DFT results

Calculations on holes in Ag2BeSnTe4 (I-42m) with r2SCAN + spin-orbit coupling (remark: The undoped crystal's own electrons and holes change the coefficient by 10 μV/K or more up to 10²⁰ per cm³ at 300 K, up to 10²⁰ at 600 K and up to 10²¹ at 900 K, and the second set's often at heavier doping and lower temperature too. Those values, of which some even have their sign reversed, hang on the overlap, and on giving electrons and holes the same relaxation time. r2SCAN can close a real gap) yield a thermopower at room temperature for a doping level of 1e+18 cm⁻³ of -2 μV/K, a thermopower at room temperature for a doping level of 1e+19 cm⁻³ of 2 μV/K, a thermopower at room temperature for a doping level of 1e+20 cm⁻³ of 31 μV/K and a thermopower at room temperature for a doping level of 1e+21 cm⁻³ of 46 μV/K.
With r2SCAN + spin-orbit coupling, we obtain for electrons in NbIrSn (F-43m) (remark: The undoped crystal's own electrons and holes change the coefficient by 10 μV/K or more up to 10¹⁸ per cm³ at 900 K, and the second set's often at heavier doping and lower temperature too. Those values hang on the gap, and on giving electrons and holes the same relaxation time. HSE06 gives these bands a gap of 1.24 eV) a thermopower at room temperature for a doping level of 1e+18 cm⁻³ of -435 μV/K, a thermopower at room temperature for a doping level of 1e+19 cm⁻³ of -242 μV/K, a thermopower at room temperature for a doping level of 1e+20 cm⁻³ of -88 μV/K and a thermopower at room temperature for a doping level of 1e+21 cm⁻³ of -28 μV/K.
Calculations on positive charge carriers (holes) in Zn2GaPN4 (I-4) with HSE06 + spin-orbit coupling yield a thermopower at room temperature for a doping level of 1e+18 cm⁻³ of 623 μV/K, a thermopower at room temperature for a doping level of 1e+19 cm⁻³ of 426 μV/K, a thermopower at room temperature for a doping level of 1e+20 cm⁻³ of 235 μV/K and a thermopower at room temperature for a doping level of 1e+21 cm⁻³ of 92 μV/K.
Calculations on positive charge carriers (holes) in tantalum monophosphide (I41md) with r2SCAN + spin-orbit coupling (remark: The undoped crystal's own electrons and holes change the coefficient by 10 μV/K or more up to 10²⁰ per cm³ at 300 K, up to 10²⁰ at 600 K and up to 10²¹ at 900 K, and the second set's often at heavier doping and lower temperature too. Those values, of which some even have their sign reversed, hang on the overlap, and on giving electrons and holes the same relaxation time. r2SCAN can close a real gap. HSE06 gives these bands no gap) yield a thermopower at room temperature for a doping level of 1e+18 cm⁻³ of -11 μV/K, a thermopower at room temperature for a doping level of 1e+19 cm⁻³ of -3 μV/K, a thermopower at room temperature for a doping level of 1e+20 cm⁻³ of 52 μV/K and a thermopower at room temperature for a doping level of 1e+21 cm⁻³ of 30 μV/K.
Calculations on positive charge carriers (holes) in B1 strontium monoselenide with r2SCAN + spin-orbit coupling yield a thermopower at room temperature for a doping level of 1e+18 cm⁻³ of 503 μV/K, a thermopower at room temperature for a doping level of 1e+19 cm⁻³ of 307 μV/K, a thermopower at room temperature for a doping level of 1e+20 cm⁻³ of 132 μV/K and a thermopower at room temperature for a doping level of 1e+21 cm⁻³ of 40 μV/K.
Calculations on negative charge carriers (e⁻) in BiInF6 (R-3) with HSE06 + spin-orbit coupling yield a thermopower at room temperature for a doping level of 1e+18 cm⁻³ of -630 μV/K, a thermopower at room temperature for a doping level of 1e+19 cm⁻³ of -432 μV/K, a thermopower at room temperature for a doping level of 1e+20 cm⁻³ of -240 μV/K and a thermopower at room temperature for a doping level of 1e+21 cm⁻³ of -85 μV/K.
Calculations on electrons in Sr3Si2B6O16 (P-1) with r2SCAN + spin-orbit coupling yield a thermopower at room temperature for a doping level of 1e+18 cm⁻³ of -412 μV/K, a thermopower at room temperature for a doping level of 1e+19 cm⁻³ of -221 μV/K, a thermopower at room temperature for a doping level of 1e+20 cm⁻³ of -73 μV/K and a thermopower at room temperature for a doping level of 1e+21 cm⁻³ of -36 μV/K.
Calculations on positive charge carriers (holes) in Mg3CdTe4 (P-43m) with r2SCAN + spin-orbit coupling yield a thermopower at room temperature for a doping level of 1e+18 cm⁻³ of 535 μV/K, a thermopower at room temperature for a doping level of 1e+19 cm⁻³ of 338 μV/K, a thermopower at room temperature for a doping level of 1e+20 cm⁻³ of 156 μV/K and a thermopower at room temperature for a doping level of 1e+21 cm⁻³ of 48 μV/K.
Calculations on negative charge carriers (e⁻) in chalcopyrite CuBSe2 with r2SCAN + spin-orbit coupling yield a thermopower at room temperature for a doping level of 1e+18 cm⁻³ of -394 μV/K, a thermopower at room temperature for a doping level of 1e+19 cm⁻³ of -206 μV/K, a thermopower at room temperature for a doping level of 1e+20 cm⁻³ of -92 μV/K and a thermopower at room temperature for a doping level of 1e+21 cm⁻³ of -42 μV/K.
With HSE06 + spin-orbit coupling, we obtain for negative charge carriers (e⁻) in LuSBr (Pmmn) a thermopower at room temperature for a doping level of 1e+18 cm⁻³ of -502 μV/K, a thermopower at room temperature for a doping level of 1e+19 cm⁻³ of -313 μV/K, a thermopower at room temperature for a doping level of 1e+20 cm⁻³ of -174 μV/K and a thermopower at room temperature for a doping level of 1e+21 cm⁻³ of -80 μV/K.
Calculations on negative charge carriers (e⁻) in ZrGeF6 (P2/c) with HSE06 + spin-orbit coupling yield a thermopower at room temperature for a doping level of 1e+18 cm⁻³ of -699 μV/K, a thermopower at room temperature for a doping level of 1e+19 cm⁻³ of -501 μV/K, a thermopower at room temperature for a doping level of 1e+20 cm⁻³ of -306 μV/K and a thermopower at room temperature for a doping level of 1e+21 cm⁻³ of -128 μV/K.
With HSE06 + spin-orbit coupling, we obtain for positive charge carriers (holes) in Al17O21N3 (P1) (remark: The holes are so heavy that they may hop rather than move in bands, which the calculation assumes) a thermopower at room temperature for a doping level of 1e+18 cm⁻³ of 729 μV/K, a thermopower at room temperature for a doping level of 1e+19 cm⁻³ of 531 μV/K, a thermopower at room temperature for a doping level of 1e+20 cm⁻³ of 332 μV/K and a thermopower at room temperature for a doping level of 1e+21 cm⁻³ of 132 μV/K.
With r2SCAN + spin-orbit coupling, we obtain for negative charge carriers (e⁻) in 6H-perovskite Ba3CaSb2O9 a thermopower at room temperature for a doping level of 1e+18 cm⁻³ of -394 μV/K, a thermopower at room temperature for a doping level of 1e+19 cm⁻³ of -204 μV/K and a thermopower at room temperature for a doping level of 1e+20 cm⁻³ of -67 μV/K.
Calculations on electrons in BiGeTe3 (P-31m) with HSE06 + spin-orbit coupling yield a thermopower at room temperature for a doping level of 1e+18 cm⁻³ of -165 μV/K, a thermopower at room temperature for a doping level of 1e+19 cm⁻³ of -74 μV/K and a thermopower at room temperature for a doping level of 1e+20 cm⁻³ of -50 μV/K.
Calculations on holes in AgGe2As3 (Cc) with HSE06 + spin-orbit coupling yield a thermopower at room temperature for a doping level of 1e+18 cm⁻³ of 36 μV/K, a thermopower at room temperature for a doping level of 1e+19 cm⁻³ of 52 μV/K, a thermopower at room temperature for a doping level of 1e+20 cm⁻³ of 66 μV/K and a thermopower at room temperature for a doping level of 1e+21 cm⁻³ of 15 μV/K.
Calculations on positive charge carriers (holes) in tellurium(IV) oxide (Fdd2) with r2SCAN + spin-orbit coupling yield a thermopower at room temperature for a doping level of 1e+18 cm⁻³ of 720 μV/K, a thermopower at room temperature for a doping level of 1e+19 cm⁻³ of 522 μV/K, a thermopower at room temperature for a doping level of 1e+20 cm⁻³ of 326 μV/K and a thermopower at room temperature for a doping level of 1e+21 cm⁻³ of 147 μV/K.